Computed values

Calculations on Y₃Ag₄Al₂ [#12] with optPBE-vdW yield a density of electronic states g(E) within roughly 0.2 eV on either side of the Fermi level of 0.705 states/eV per atom. With r2SCAN, we obtain for Ba₃Sr₂Nb₄O₁₅ [#156] a volume of 14.0 Å³ per atom. With r²SCANh, we obtain for ordered Cd₀.₂₅Hg₀.₇₅S [#215] (+3% biaxial strain parallel to (110), zero out-of-plane strain) a calculated band gap of 0.55 eV. Calculations on Ag₂Zn₃Al₃ [#155] with OFR2 yield a volume of 15.6 Å³ per atom. Calculations on TiAuNiGa [#216] (using the TiPdNiGa cell parameters) with PBEsol yield a density of electronic states g(E) within roughly 0.2 eV on either side of the Fermi level of 0.581 states/eV per atom, an average vF of 3.951 10⁵ m/s and a maximum atom-resolved spin moment of 0.000 Bohr magnetons. With HSE06+D3, we obtain for Mg2CdI6 [C2/m] a volume of 36.2 Å³ per atom. With r²SCAN+D3(BJ), we obtain for Ba₄ZrTaRu₂O₁₂ [#166] (+1% biaxial strain parallel to (0001), zero out-of-plane strain) a magnetic moment of 0.15 μB/atom. Calculations on Hf₄ZrTiS₂Se₁₀ [#1] (biaxially strained by +2% in the (001) plane) with rev-vdW-DF2 yield a strain energy Es of 4.568 meV per atom and an average in-plane stress (tensile positive) of 1.488 GPa.